Relaxed structures from a DFT study of these cases:
- bulk polar (Pca21) ZrO2; stress-free
- bulk rock-salt TiN; stress-free
- a shorted capacitor of polar (Pca21) ZrO2 (001) between Ti-ended TiN(111) electrodes; 8 cation planes thick, rock-salt TiN strained to fit the film, abrupt single-domain model

They can include metastable forms, forms that only their symmetry keeps from distorting, and reference structures, such as a clean host or a free molecule. Many lattices were held, and may come from another functional. Learned potentials proposed many of the starting structures, and made any amorphous part.

A periodic stack of film and electrode (30 N, 96 O, 40 Ti and 48 Zr atoms), relaxed in r2SCAN+rVV10 with its third lattice vector free:
214
Lattice="5.2694 0 0 0 15.1772 0 -1.4976 -7.4663 30.0064" pbc="T T T"
Zr 5.246 5.034 0.02
O 0.899 1.53 0.727
O 3.521 5.978 0.73
O 3.533 11.054 0.76
O 0.918 11.577 0.839
O 3.526 0.917 0.927
O 0.881 6.607 0.87
O 4.154 3.546 1.061
O 1.516 3.963 1.068
O 4.077 8.596 1.075
O 4.069 13.657 1.095
O 1.402 14.104 1.109
O 1.472 8.994 1.186
Zr 0.16 2.516 2.439
Zr 2.798 4.986 2.441
Zr 2.799 10.037 2.45
Zr 2.793 -0.153 2.497
Zr 0.16 7.684 2.491
Zr 0.16 12.692 2.459
O 4.557 5.985 3.229
O 4.547 0.924 3.321
O 1.907 1.519 3.257
O 1.919 6.602 3.285
O 4.569 11.039 3.262
O 1.931 11.676 3.279
O 3.819 3.599 3.671
O 1.184 3.909 3.673
O 3.834 8.665 3.706
O 1.211 9.006 3.747
O 3.849 13.692 3.732
O 1.196 14.038 3.733
Zr -0.139 -0.114 5.043
Zr 2.501 2.572 4.988
Zr -0.134 4.953 4.98
Zr 2.494 7.643 5.023
Zr -0.142 10.019 5.025
Zr 2.488 12.69 5.036
O 3.375 0.909 5.799
O 0.754 1.555 5.792
O 3.379 5.96 5.758
O 0.735 6.624 5.767
O 3.368 11.02 5.787
O 0.732 11.686 5.795
O 4.077 -1.479 6.297
O 1.446 -1.113 6.299
O 4.096 3.58 6.251
O 1.459 3.943 6.252
O 4.08 8.64 6.275
O 1.444 9.006 6.29
Zr 0.183 2.583 7.545
Zr 2.82 4.948 7.537
Zr 2.811 -0.106 7.572
Zr 0.179 7.636 7.555
Zr 2.809 10.005 7.566
Zr 0.175 12.701 7.577
O 4.574 0.908 8.329
O 1.933 1.566 8.331
O 4.581 5.945 8.291
O 1.952 6.634 8.283
O 4.573 11.017 8.316
O 1.939 11.694 8.316
O 3.861 -1.471 8.846
O 3.864 3.576 8.819
O 1.234 3.946 8.819
O 3.864 8.637 8.823
O 1.227 9.006 8.827
O 1.224 -1.109 8.852
Zr 2.487 -2.472 10.108
Zr -0.146 -0.105 10.117
Zr 2.498 2.588 10.105
Zr -0.143 4.933 10.09
Zr 2.491 7.636 10.093
Zr -0.143 9.999 10.105
O 3.363 5.939 10.828
O 0.716 6.631 10.805
O 3.352 11.016 10.843
O 3.365 0.906 10.878
O 0.745 1.56 10.884
O 0.729 11.695 10.862
O 4.067 -1.47 11.393
O 1.443 -1.115 11.406
O 4.086 3.572 11.384
O 1.441 3.94 11.383
O 4.066 8.629 11.356
O 1.433 9.007 11.354
Zr 0.164 -2.46 12.641
Zr 2.825 4.958 12.64
Zr 0.194 7.61 12.631
Zr 2.823 9.981 12.628
Zr 2.81 -0.097 12.677
Zr 0.194 2.577 12.662
O 1.947 6.637 13.312
O 4.551 11.027 13.326
O 4.588 0.875 13.418
O 4.561 5.954 13.438
O 1.932 1.567 13.479
O 1.858 11.614 13.524
O 1.27 3.98 13.944
O 3.928 8.645 13.883
O 1.275 8.987 13.881
O 3.863 -1.512 13.959
O 1.246 -1.1 13.963
O 3.906 3.548 13.954
Zr -0.102 9.995 15.12
Zr 2.358 -2.496 15.243
Zr -0.217 -0.175 15.228
Zr -0.21 4.897 15.235
Zr 2.507 7.74 15.207
Zr 2.428 2.704 15.258
O 1.126 6.343 15.942
O 3.724 -3.814 16.028
O 3.74 1.254 16.057
O 1.13 1.247 16.183
O 3.848 6.347 16.191
O 1.083 -3.931 16.341
O 3.675 -1.292 16.442
O 4.025 8.885 16.419
O 1.086 -1.352 16.526
O 1.125 3.81 16.514
O 3.749 3.823 16.511
Zr 2.393 9.825 17.431
Zr -0.389 -2.679 17.491
Zr 2.49 0.106 17.537
Zr -0.158 2.298 17.531
Zr 2.494 5.463 17.493
Zr 0.093 7.64 17.481
O 3.716 -4.212 18.785
O 3.45 1.753 18.804
N 0.842 9.214 18.791
O 0.89 6.105 18.854
O 0.996 -2.936 18.975
O 3.514 4.587 19.049
O 0.832 3.247 19.068
Ti 2.029 7.737 19.868
Ti -0.894 0.155 20.023
Ti -0.775 9.316 20.027
Ti 1.774 -4.493 20.081
Ti 1.786 1.637 20.095
Ti -0.888 6.148 20.1
Ti -0.791 -2.916 20.221
Ti 1.771 -1.42 20.154
Ti -0.926 3.189 20.238
Ti 1.723 4.647 20.246
N 2.68 -2.907 21.234
N 0.037 -1.357 21.218
N 0.01 1.635 21.245
O 0.102 7.706 21.195
N 2.702 9.216 21.215
N 0.072 -4.447 21.259
N 2.671 0.134 21.257
N 2.622 3.158 21.33
N -0.006 4.688 21.333
N 2.659 6.205 21.254
Ti 3.577 -4.44 22.412
Ti 0.95 -2.896 22.443
Ti 3.589 -1.355 22.406
Ti 0.886 0.119 22.414
Ti 3.455 7.72 22.437
Ti 0.964 9.272 22.444
Ti 3.511 1.63 22.473
Ti 0.907 3.15 22.485
Ti 3.575 4.712 22.494
Ti 0.967 6.139 22.505
N 1.812 -4.457 23.635
N -0.835 -2.912 23.639
N 1.792 -1.38 23.648
N -0.817 9.207 23.63
N -0.85 0.141 23.663
N 1.77 1.645 23.688
N -0.859 3.162 23.708
N 1.792 4.696 23.706
N -0.83 6.215 23.681
N 1.797 7.711 23.664
Ti 2.711 -5.961 24.877
Ti 0.038 -4.438 24.873
Ti 2.67 -2.914 24.854
Ti 0.018 -1.373 24.878
Ti 2.645 0.126 24.886
Ti 0.044 1.644 24.91
Ti 2.655 3.178 24.946
Ti 0.058 7.717 24.907
Ti 0.022 4.68 24.965
Ti 2.69 6.223 24.957
N 3.573 -4.433 26.03
N 0.936 -2.909 26.017
N 0.921 -5.942 26.102
N 3.515 -1.403 26.057
N 0.881 0.129 26.087
N 3.518 1.639 26.115
N 0.937 3.181 26.14
N 3.566 7.725 26.112
N 3.583 4.668 26.189
N 0.92 6.214 26.151
Ti 1.84 -4.423 27.122
Ti -0.796 -2.925 27.098
Ti -0.915 -5.915 27.222
Ti 1.75 -1.39 27.155
Ti -0.899 0.097 27.206
Ti 1.718 1.628 27.234
Ti -0.789 3.093 27.213
Ti 1.833 4.727 27.194
Ti -0.815 6.221 27.258
Ti 1.825 7.757 27.265
O 0.052 -4.355 28.342
O 2.716 -2.912 28.322
O -0.021 -1.422 28.446
O 2.531 0.068 28.437
O 2.626 -5.839 28.506
O -0.071 1.5 28.536
Zr 0.994 0.127 29.935
Zr 3.648 7.64 29.939
Zr 1.107 -5.033 29.987
Zr 3.684 2.622 29.975
Zr 1.004 5.184 29.99
